NbTi2O6 (P-3m1) by r2SCAN+D3(BJ)-ATM -> spin polarisation near the Fermi level 99.61 %, largest on-site spin moment 0.278 μB
SnSiGe2 (P3m1) by PET-OMat-S (machine-learned potential) -> average volume per atom 25.8 Å³ per atom
Cu₃Ag₃Sn₂ (No. 99), pressure: 10 GPa by PET-OMAD-S (machine-learned potential) -> average volume per atom 15.0 Å³ per atom
KNaNiF₄ (No. 107), +1% axial strain in the [110] direction by PW91 -> magnetic moment 0.29 μB per atom
In₃NAsSb (No. 156), (0001) in-plane biaxial strain of +0.8% by DFT (PBEsol) -> average volume per atom 25.7 Å³ per atom
TeMoO₆, sheet, both in-plane lattice constants changed by +3% by DFT (PBEsol) (remark: doubtful) -> E_vac − E_VBM 7.57 eV
CdAu₂Sn (No. 216) by SCAN -> average DOS within approximately ±0.2 eV of the Fermi level 0.346 states/eV per atom, average vF 12.15 10⁵ m/s
phenacite-type Ge₃N₄, +3.6% axial strain in the [11̄00] direction by DFT (PBEsol) -> calculated minimum direct energy gap 1.874 eV
Sb2RuFeO6 (R3) by PET-OMat-S (machine-learned potential) -> c44 15.12 GPa, Hill-averaged Poisson ratio 0.362, polycrystalline longitudinal elastic wave velocity vl 3.341 km s⁻¹, aggregate shear-wave velocity VS 1.554 km s⁻¹, θD from the mean sound velocity 219.9 K
MoB₂ (No. 194) by r2SCAN meta-GGA -> lattice parameter a 3.015 Å, unit-cell edge length c 13.94 Å, ρ 7.117 g/cm3, mean nearest-neighbour (NN) spacing 1.936 Å; vs lab value: MoB2 (phase not stated): density 7.8 g/cm³
CoZnSiO4 (Imma), +1% biaxial strain in the (100) plane by DFT (PBEsol) -> d_max from Co to its first coordination shell 2.032 Å, lattice strain Δd/d0 of the (100) planes -0.693 %
Ta₂O₅ (No. 8), +0.8% axial strain in the [001] direction by SevenNet-0 (machine-learned potential) -> strain energy 0.631 meV atom⁻¹, uniaxial stress σ (positive in tension) 1.915 GPa
Heusler MnRu₂Si by DFT (PBEsol) (remark: not the ground state) -> formation energy per atom -0.47 eV atom⁻¹
SnTe (No. 63) by rev-vdW-DF2 -> lattice parameter a 4.510 Å, unit-cell parameter b 12.38 Å, unit-cell edge length c 4.565 Å, ρ 6.420 g/cm3, mean nearest-neighbour (NN) spacing 2.945 Å, shortest Sn–X distance (X any atom) 2.945 Å; vs lab value: SnTe (Fm-3m): density 6.44 g/cm³
SnS2, sheet by DFT (PBE) -> E_vac − E_VBM 6.82 eV
YAl₂N₃ (No. 36), -2% axial strain in the [010] direction by DFT (PBEsol) -> calculated band-gap energy 2.12 eV
CaPbTi₂O₆ (No. 99) by GW (G0W0 from PBE) -> calculated minimum direct energy gap 4.445 eV
La₂NiZnS₆ (No. 148), pressure: 4 GPa by DFT (PBEsol) -> electronic density of states at the Fermi level N(EF) 0.459 states/eV per atom
ordered Zr₀.₂₅Ti₀.₇₅Re₂ (No. 156), [112̄0]–[11̄00] shear strain: +6.75% by r2SCAN meta-GGA -> mean nearest-neighbour (NN) spacing 2.642 Å, smallest first-neighbour distance of titanium 2.897 Å, d_max from Ti to its first coordination shell 3.212 Å
Mo2O3S3 (C2/m), at 5 GPa by DFT (PBEsol) -> average DOS within approximately ±0.2 eV of the Fermi level 0.323 states/eV per atom
BaYbPBr (R3m), -3.6% uniaxial strain along [0001] by DFT (PBE) -> average volume per atom 31.6 Å³ per atom
Hg2ZnS2Se (P3m1), on the lattice of Cd2ZnS2Se by DFT (PBE) -> mean nearest-neighbour (NN) spacing 2.499 Å, average nearest-neighbor distance at the 4-coordinate Hg site 2.590 Å
PtNi₃Al₄ (No. 123), +2% biaxial strain in (100), no Poisson relaxation by PET-OMat-S (machine-learned potential) -> strain energy 10.24 meV atom⁻¹, average of the two in-plane principal stresses (tension taken as positive) 6.138 GPa
La₂LuAlO₆ (No. 6) by DFT (PBEsol) -> ρ 6.091 g/cm3, mean nearest-neighbour (NN) spacing 2.021 Å, lattice parameter a 5.956 Å, unit-cell parameter b 3.906 Å, unit-cell edge length c 7.139 Å, ∠(a, c) of the conventional cell 109.1 degrees
ZrSi₅N₈ (No. 6) by PET-MAD-S 1.6 (machine-learned potential) -> average volume per atom 11.5 Å³ per atom
ordered In₀.₆Al₀.₄P₀.₆As₀.₄ (No. 8), (001) in-plane biaxial strain of -0.75% by PET-OMat-S (machine-learned potential) -> strain energy 0.954 meV atom⁻¹, average of the two in-plane principal stresses (tension taken as positive) -0.821 GPa
LaAlTa₂O₈ (No. 3) by DFT (PBE) -> average volume per atom 12.4 Å³ per atom
Ta₂Mo₂O₁₁ (No. 166) by r2SCAN+D3(BJ)-ATM -> calculated band-gap energy 3.11 eV
Sc₂BiAlO₆ (No. 8) by DFT (PBEsol) -> average nearest-neighbor distance at the 4-coordinate Bi site 2.256 Å
Ba3ZrSn2O9 (Cmmm) by MACE-MPA-0 (machine-learned potential) -> Voigt–Reuss–Hill shear modulus 82.35 GPa, Young's modulus E in the Hill approximation 205.6 GPa
TaW2N3 (P-6m2), +2% uniaxial strain along [0001], other dimensions held by DFT (PBEsol) -> average DOS within approximately ±0.4 eV of the Fermi level 0.394 states/eV per atom, strain energy 9.613 meV atom⁻¹, uniaxial stress σ (positive in tension) 14.82 GPa
W4N3 (I4/mmm) by MACE-MPA-0 (machine-learned potential) -> formation energy per atom -0.07 eV atom⁻¹